DFT results

Formula  Symmetry  System  Theory  Remark  Result  measured
(001)-oriented Au2Ge2Sr3 surface  C2/m  d_slab = 7.2 Å  GGA-PBEsol  -  density of states within about 0.2 eV of the Fermi level 0.841 states/eV per atom  -
CoPt3  I4/mmm  -  GGA-PBEsol  -  longitudinal speed of sound in a polycrystal 4.607 km/s; transverse speed of sound in a polycrystal 2.331 km/s; elastic Debye temperature 322.2 K  -
ordered Hf0.75Zr0.25P  P3m1  -  MS-B86bl  -  density of states within about 0.4 eV of the Fermi level 0.266 states/eV per atom  -
chalcopyrite CdP2Sn  I-42d  magnesium at the tin position, 1 out of 8  GAM  -  substitution energy 1.78 eV  -
BiGa2Sr5  I4/mcm  -  PET-MAD-S 1.6 (machine-learned potential)  -  shear modulus (Hill average) 16.26 GPa; Young's modulus (Hill average) 40.75 GPa; elastic constant C11 43.94 GPa; elastic constant C12 17.62 GPa; elastic constant C13 21.13 GPa; elastic constant C33 39.61 GPa  -
(110)-oriented Cu2S3Si surface  Cmc2_1  d_slab = 10.9 Å  HSE06 hybrid DFT  -  surface energy 0.39 J/m2  -
AlGa5P6  P-4m2  silicon at the gallium position (site 3 of 3), 1 out of 20  r²SCAN+D3(BJ)  -  calculated widest gap near the Fermi level 1.427 eV; calculated gap between filled and empty levels 0.000 eV  -
Sr2MgGa3Sn4  C222  neutral Sn vacancy (site 3 of 3), 30-atom cell  MS0  -  density of states within about 0.4 eV of the Fermi level 0.416 states/eV per atom  -
GaPdY2  P4/mmm  silicon at the gallium position, 1 out of 8  r2SCAN meta-GGA  -  substitution energy 0.07 eV  -
BrF2NaSn  P2_1/m  -  MS0  -  hole mass (harmonic mean over directions) 1.237 m_e  -
(100)-oriented ordered In0.5Al0.5N surface  Pna2_1  d_slab = 8.6 Å  TASK  -  calculated band gap 2.08 eV  In0.5Al0.5N (alloy, wurtzite, P63mc): optical gap 2.56 eV (film, sputtered on sapphire, degenerate n-type 10^20-10^21 cm-3, Burstein-Moss shifted)
Ga5Zn3  R-3m  -  SG4  doubtful  density of states within about 0.4 eV of the Fermi level 0.374 states/eV per atom  -
ScSe  P6_3/mmc  neutral missing scandium atom, 32-site supercell, μ_Sc at the Sc-rich limit  optB88-vdW  doubtful: it includes the strain energy of another functional's geometry  formation energy 0.87 eV  -
Sr2PtPd3Ga4  P-4m2  Pb substituting for Ga (site 1 of 3), 1 in 16  r²SCAN+SOC  doubtful: it includes the strain energy of another functional's geometry  substitution energy 0.67 eV  -
(010)-oriented alpha-CNb2 surface  Pnma  d_slab = 9.2 Å  r²SCAN+SOC  -  density of states within about 0.2 eV of the Fermi level 0.518 states/eV per atom  -
trirutile-type NiO6Ta2  -  silicon at the nickel position, 1 out of 4  HSE06 hybrid DFT  -  calculated widest gap near the Fermi level 2.752 eV; net spin moment of the cell 4 μB; largest spin moment on one atom 1.735 μB  -
Co3Ge2Si  P-3m1  -  r2SCAN meta-GGA  -  formation energy -0.04 eV/atom  -
CuSb2Sn  I-42d  -  r2SCAN meta-GGA  -  formation energy 0.06 eV/atom  -
(10-10)-oriented NbNiP2 surface  P6_3/mmc  d_slab = 11.6 Å  PET-OMat-S (machine-learned potential)  -  surface energy 1.63 J/m2  -
BaCa3Sr2  P4/mmm  -  r2SCAN meta-GGA  -  density of states within about 0.2 eV of the Fermi level 1.425 states/eV per atom  -
Mg5NiPt6  Immm  neutral boron in an interstitial position, relative to the pure elements, supercell of 36 atoms  DFT-LDA  doubtful: it includes the strain energy of another functional's geometry  formation energy -0.76 eV  -
Al2MgS2Se2  C2  -  PET-OMat-S+D3(BJ) (machine-learned potential)  -  transverse speed of sound in a polycrystal 2.608 km/s; elastic Debye temperature 305.8 K  -
C4MnN6  P4_2/mnm  boron at the carbon position, dopant: B, 6.25%  vdW-DF2  not the ground state  calculated widest gap near the Fermi level 0.600 eV; calculated gap between filled and empty levels 0.600 eV  -
Nb2WSi3C6  P3m1  neutral Nb-on-W antisite, 48-atom cell  SG4  -  density of states within about 0.4 eV of the Fermi level 0.263 states/eV per atom  -